Simulation summary

cyclo[CH2CH2CH2CH2CH2CH2CHCH] adsorbed on Ir(100) by rev-vdW-DF2 → shortest bond from adsorbate C to surface Ir 2.15 Å, longest C-C bond length within the adsorbate 1.55 Å